| compound | space group | system | method | result | lab value |
|---|---|---|---|---|---|
| Cs2SrCd2S4 | C2/m | - | r2SCAN | ρ 4.245 g/cm^3; average nearest-neighbour interatomic distance 2.815 angstrom; cell length a 16.41 angstrom; length of lattice vector b 4.318 angstrom; lattice parameter c 8.243 angstrom; β angle of the conventional unit cell 108.9 ° | - |
| RbSbZn | No. 216 | - | r2SCAN | ρ 4.877 g/cm^3; average nearest-neighbour interatomic distance 3.112 angstrom; cell length a 7.187 angstrom; average distance from the Rb site to its 4 nearest neighbors 3.112 angstrom | - |
| Au2GaInSe4 | No. 82 | - | r2SCAN | ρ 7.123 g/cm^3; average nearest-neighbour interatomic distance 2.504 angstrom; cell length a 5.983 angstrom; lattice parameter c 11.65 angstrom; average distance from the Au site to its 4 nearest neighbors 2.610 angstrom | - |
| Zr2CuHg | P4/mmm | - | PBEsol | ρ 10.00 g/cm^3; average nearest-neighbour interatomic distance 2.862 angstrom; cell length a 3.040 angstrom; lattice parameter c 8.021 angstrom; average distance from the Cu site to its 8 nearest neighbors 2.803 angstrom | - |
| CaGaSiZn2 | No. 119 | - | r2SCAN | ρ 4.900 g/cm^3; average nearest-neighbour interatomic distance 2.618 angstrom; cell length a 4.054 angstrom; lattice parameter c 11.08 angstrom; average distance from the Ga site to its 8 nearest neighbors 2.710 angstrom | - |
| H2InS2Tl | No. 2 | - | rVV10 | ρ 4.529 g/cm^3; average nearest-neighbour interatomic distance 1.949 angstrom; cell length a 3.997 angstrom; length of lattice vector b 6.959 angstrom; lattice parameter c 10.84 angstrom; average distance between In and its 4 nearest neighbours 2.608 angstrom | - |
| K2SeSO8 | P1 | - | r2SCAN | ρ 2.717 g/cm^3; average nearest-neighbour interatomic distance 1.713 angstrom; cell length a 5.177 angstrom; lattice parameter c 7.068 angstrom; average distance between S and its 3 nearest neighbours 1.447 angstrom; average distance between Se and its 3 nearest neighbours 1.615 angstrom | - |
| Y2NiIn | P4/mmm | - | PBEsol | ρ 6.612 g/cm^3; average nearest-neighbour interatomic distance 2.988 angstrom; cell length a 3.385 angstrom; lattice parameter c 7.700 angstrom; average distance from the In site to its 14 nearest neighbors 3.383 angstrom | - |
| AlAu | No. 8 | - | r2SCAN | ρ 11.22 g/cm^3; average nearest-neighbour interatomic distance 2.611 angstrom; cell length a 9.602 angstrom; length of lattice vector b 3.234 angstrom; lattice parameter c 6.651 angstrom; β angle of the conventional unit cell 105.8 ° | AlAu (distorted MnP (B31) type, P21/m): density 11 g/cm³ (X-ray density, Guinier X-ray diffraction) |
| ZnSiO3 | R-3c | - | r2SCAN | ρ 4.400 g/cm^3; average nearest-neighbour interatomic distance 1.688 angstrom; cell length a 5.022 angstrom; lattice parameter c 14.67 angstrom; average distance from the Si site to its 3 nearest neighbors 1.582 angstrom | ZnSiO3 (ilmenite, R-3): density 5.253 g/cm³ (X-ray density, powder X-ray diffraction) |
| Cu2Ga2Ge | No. 164 | - | r2SCAN | ρ 7.269 g/cm^3; average nearest-neighbour interatomic distance 2.503 angstrom; cell length a 4.141 angstrom; average distance from the Cu site to its 11 nearest neighbors 2.674 angstrom | - |
| K3Tl2InI6 | Cm | - | HSE06 | ρ 4.263 g/cm^3; average nearest-neighbour interatomic distance 3.555 angstrom; cell length a 8.523 angstrom; length of lattice vector b 14.76 angstrom; lattice parameter c 9.136 angstrom; β angle of the conventional unit cell 108.1 ° | - |
| AsCl6NaRb2 | No. 225 | - | HSE06 | ρ 2.799 g/cm^3; average nearest-neighbour interatomic distance 2.752 angstrom; cell length a 10.46 angstrom; average distance from the As site to its 6 nearest neighbors 2.482 angstrom | - |
| Be2STe4Zn3 | No. 160 | - | r2SCAN | ρ 5.110 g/cm^3; average nearest-neighbour interatomic distance 2.444 angstrom; cell length a 4.115 angstrom; lattice parameter c 50.31 angstrom; average distance from the Be site to its 4 nearest neighbors 2.420 angstrom | - |
| Al2Cd2Se5 | No. 164 | - | HSE06+D3 | ρ 5.072 g/cm^3; average nearest-neighbour interatomic distance 2.489 angstrom; cell length a 3.943 angstrom; lattice parameter c 16.38 angstrom; average distance from the Cd site to its 6 nearest neighbors 2.776 angstrom | - |
| BaCuSn | No. 187 | - | PBEsol | ρ 6.122 g/cm^3; average nearest-neighbour interatomic distance 2.915 angstrom; cell length a 4.455 angstrom; lattice parameter c 5.043 angstrom; average distance from the Cu site to its 3 nearest neighbors 2.572 angstrom | - |
| Ba2O8Sr4Zr | No. 139 | - | r2SCAN | ρ 5.005 g/cm^3; average nearest-neighbour interatomic distance 2.386 angstrom; cell length a 7.334 angstrom; lattice parameter c 10.42 angstrom; average distance between Sr and its 6 nearest neighbours 2.621 angstrom; average distance between Ba and its 6 nearest neighbours 2.624 angstrom | - |
| F6RaRb | No. 200 | +2% uniaxial deformation along [001] | r2SCAN | ρ 5.016 g/cm^3; average nearest-neighbour interatomic distance 2.261 angstrom; d_min(Ra–first shell) 2.781 angstrom; maximum first-shell Ra–neighbour separation r_max 2.824 angstrom; mean transverse normal strain -0.728 % | - |
| In3Sc3Si2Zn | No. 189 | - | r2SCAN | ρ 5.640 g/cm^3; average nearest-neighbour interatomic distance 2.745 angstrom; cell length a 7.162 angstrom; lattice parameter c 3.983 angstrom; average distance from the Zn site to its 9 nearest neighbors 2.769 angstrom | - |
| Be2Cd2SeTe3 | No. 42 | - | r2SCAN | ρ 5.428 g/cm^3; average nearest-neighbour interatomic distance 2.467 angstrom; cell length a 8.313 angstrom; length of lattice vector b 8.388 angstrom; lattice parameter c 12.36 angstrom; average distance from the Be site to its 4 nearest neighbors 2.454 angstrom | - |
| N2NbTi | No. 25 | - | r2SCAN | ρ 6.806 g/cm^3; average nearest-neighbour interatomic distance 2.176 angstrom; cell length a 2.781 angstrom; length of lattice vector b 2.920 angstrom; lattice parameter c 5.070 angstrom; average distance from the Ti site to its 6 nearest neighbors 2.172 angstrom | - |
| GeMnPdSiSr | No. 5 | - | PBEsol | ρ 6.332 g/cm^3; average nearest-neighbour interatomic distance 2.596 angstrom; average distance between Ge and its 5 nearest neighbours 2.524 angstrom; average distance between Si and its 5 nearest neighbours 2.466 angstrom | - |
| MgHgZn3Se5 | R3m | - | HSE06 | ρ 5.415 g/cm^3; average nearest-neighbour interatomic distance 2.499 angstrom; cell length a 4.128 angstrom; lattice parameter c 50.87 angstrom; average distance from the Se site to its 4 nearest neighbors 2.535 angstrom | - |
| BaO2 | No. 71 | - | HSE06 | ρ 5.129 g/cm^3; average nearest-neighbour interatomic distance 1.891 angstrom; cell length a 4.456 angstrom; length of lattice vector b 4.703 angstrom; lattice parameter c 5.233 angstrom; average distance from the Ba site to its 8 nearest neighbors 2.735 angstrom | BaO2 (tetragonal, I4/mmm): density 5.43 g/cm³ |
| Ba2LaTaO6 | R-3 | - | r2SCAN | ρ 7.078 g/cm^3; average nearest-neighbour interatomic distance 2.184 angstrom; cell length a 6.156 angstrom; lattice parameter c 14.81 angstrom; average distance from the Ta site to its 6 nearest neighbors 2.002 angstrom | - |
| As5Ga6P | No. 115 | - | r2SCAN | ρ 5.111 g/cm^3; average nearest-neighbour interatomic distance 2.433 angstrom; cell length a 3.982 angstrom; lattice parameter c 16.88 angstrom; average distance from the Ga site to its 4 nearest neighbors 2.438 angstrom | - |
| HfMg2Zn2Zr7 | No. 107 | - | PBEsol | ρ 6.570 g/cm^3; average nearest-neighbour interatomic distance 2.987 angstrom; cell length a 4.453 angstrom; lattice parameter c 25.39 angstrom; average distance between Zr and its 12 nearest neighbours 3.118 angstrom; average distance between Hf and its 12 nearest neighbours 3.033 angstrom | - |
| AuNa3Se2 | No. 167 | - | r2SCAN | ρ 4.550 g/cm^3; average nearest-neighbour interatomic distance 2.700 angstrom; cell length a 7.874 angstrom; lattice parameter c 17.29 angstrom; mean first-shell distance at the Se site 2.427 angstrom | - |
| Hf2Nb2N3 | Imm2 | - | r2SCAN | ρ 11.04 g/cm^3; average nearest-neighbour interatomic distance 2.173 angstrom; cell length a 4.447 angstrom; length of lattice vector b 4.470 angstrom; lattice parameter c 8.854 angstrom; mean first-shell distance at the Nb site 2.225 angstrom | - |
| AuCu | Pm-3m | - | r2SCAN | ρ 14.92 g/cm^3; average nearest-neighbour interatomic distance 2.661 angstrom; cell length a 3.072 angstrom; minimum Au–neighbor distance d_min 2.661 angstrom | AuCu (tetra-auricupride, P4/mmm): density 15.03 g/cm³ |
| Pt | No. 194 | - | r2SCAN | ρ 21.12 g/cm^3; average nearest-neighbour interatomic distance 2.761 angstrom; cell length a 2.761 angstrom; lattice parameter c 9.294 angstrom; minimum Pt–neighbor distance d_min 2.761 angstrom | Pt (Fm-3m): density 21.45 g/cm³ (pure) |
| LaMn2P4Ru2Y | No. 21 | - | r2SCAN | ρ 6.961 g/cm^3; average nearest-neighbour interatomic distance 2.450 angstrom; cell length a 5.664 angstrom; length of lattice vector b 9.861 angstrom; lattice parameter c 5.670 angstrom; average distance between La and its 22 nearest neighbours 3.354 angstrom | - |